DFT results

Ag2MgCa3 (space group P4/mmm) was studied in HSE06, where its bulk elastic modulus equals 29 GPa.
Within PBEsol, B5P2AsSb2 (space group R3m) is found to have a single-crystal elastic constant C33 of 324.2 GPa, a single-crystal elastic constant C44 of 101.2 GPa, a polycrystalline Poisson's ratio ν (Hill average) of 0.166, a calculated Vickers hardness (empirical relation) of 17.01 GPa, a polycrystalline longitudinal elastic wave velocity v_l of 7.491 km/s and a transverse wave speed c_T in a polycrystalline solid of 4.742 km/s.
Within PBEsol+U, SnTiPb2O6 (space group P4mm) is found to have a mean atomic volume of 13.1 Å³/atom.
Within PET-OMat-S (machine-learned potential), ZnAg2Pd2 (space group I4/mmm) is found to have a mean atomic volume of 15.9 Å³/atom.
Zr6GaAl (space group P-6m2) was studied in LAK (remark: doubtful: it includes the strain energy of another functional's geometry), where its heat of formation equals -0.28 eV atom⁻¹.
LiFeTi2O6 (space group R3) was studied in vdW-DF-cx+U (remark: not the ground state), where its magnetization M equals 0.50 μB/atom.
Within PBEsol, Sn2Be2P3As (space group C2) is found to have a bulk elastic modulus of 75 GPa.
Within optB88-vdW, Pt3B (space group P6_322) (remark: doubtful: it includes the strain energy of another functional's geometry) is found to have a heat of formation of -0.13 eV atom⁻¹.
MnPSe (space group Pmn2_1) was studied in LDA (remark: doubtful: the gap is so narrow that the bands may be inverted), where its m_h* (harmonic average over directions) equals 1.237 m_0.
Within HISS, NiAs-type titanium monoselenide ((11-20) in-plane biaxial strain of +2%, no out-of-plane cell relaxation) (remark: doubtful: the reference from which the result counts may be unsound) is found to have a strain energy per atom of 10.46 meV per atom.
Within G0W0+BSE, CrMg2SO8 (space group Amm2) is found to have a lowest direct exciton binding energy of 2.413 eV, a first bright exciton energy E_X of 3.619 eV and a BSE refractive index at 589 nm of 1.721.
GaSc3O (space group Pmmm) was studied in PBEsol, where its lowest Γ-point phonon frequency excluding acoustic modes (imaginary reported as negative) equals 107.0 1/cm, its electron-phonon mass enhancement parameter λ equals 0.314 and its electronic MFP λ_e (T = 300 K) equals 5.837 nm.
PtNiCo2Ca4N4 (space group Fmmm) was studied in r²SCAN, where its mean atomic volume equals 15.0 Å³/atom.
Within LDA (VWN), NbIr3 (space group Pm-3m) is found to have a density of states N(E) averaged over approximately E_F ± 0.2 eV of 0.407 states/eV per atom and an average Fermi velocity of 6.042 10⁵ m/s.
Sn8AgIn (space group C222) was studied in HSE06, where its mean atomic volume equals 26.8 Å³/atom.
PtTiS2Se2 (space group P-3m1) (pressure: 1.5 GPa) was studied in BEEF-vdW, where its mean atomic volume equals 20.7 Å³/atom.
Mn2BaSbAs (space group I4mm) was studied in HSE06 (remark: not the ground state; doubtful: it relaxed to a cell whose proportions differ from the given one's by over 8%), where its magnetization M equals 1.98 μB/atom.
Fe5HfS6 (space group P-31m) was studied in r²SCAN (remark: not the ground state), where its crystallographic density D_x equals 6.380 g/cc, its average distance from each atom to its closest neighbor equals 2.362 Å, its cell length a equals 5.943 Å, its c-axis lattice parameter equals 5.532 Å, its average distance from Hf to its 6 nearest neighbors equals 2.550 Å and its average distance from Fe to its 6 nearest neighbors equals 2.395 Å.
Within PBEsol, RhZr3Hf2 (space group R-3m) (remark: without LO-TO splitting) is found to have a highest optical phonon frequency at Γ of 277 1/cm.
Within r2SCAN+rVV10, 2H-WS2 (space group P63/mmc) (+2.25% uniaxial strain along [11-20], other dimensions held) is found to have a strain energy per atom of 6.844 meV per atom and an axial stress under uniaxial loading (tensile positive) of 5.329 GPa.
ZnAg2GeSe4 (space group I-4) was studied in PET-OMAD-S (machine-learned potential), where its directionally averaged lattice thermal conductivity κ_L at 300 K equals 0.869 W/mK, its κ_L (⊥ c, 300 K) equals 0.894 W/mK, its κ_L,c(300 K) equals 0.819 W/mK and its average κ_L at 300 K (isotopically pure) equals 0.872 W/mK.
L12 Pd3Cr (+4.5% shear, axes [110] and [001]) was studied in HSE06 (remark: not the ground state), where its density of states N(E) averaged over approximately E_F ± 0.2 eV equals 0.628 states/eV per atom, its DOS spin polarization near E_F equals 47.07 %, its maximum spin magnetic moment on a single atom equals 3.684 μ_B, its strain energy per atom equals -17.18 meV per atom and its shear stress equals 3.671 GPa.
Within r²SCAN, Ga3Ru4Zr (space group P4/mmm) is found to have a density of states N(E) averaged over approximately E_F ± 0.2 eV of 0.735 states/eV per atom.
SnPbAs2 (space group I-42d) was studied in PBEsol, where its mean atomic volume equals 28.3 Å³/atom.